Computed values

Cr₆GaGe in Pm-3, Pb(Ga) center, site fraction 1/4 by r²SCAN+SOC → density of states within about 0.4 eV of the Fermi level 0.730 states/eV per atom
FePt₄Ni₃ in I4/mmm, (100) face, 3.8 Å thick film by r2SCAN meta-GGA → computed band gap 0.00 eV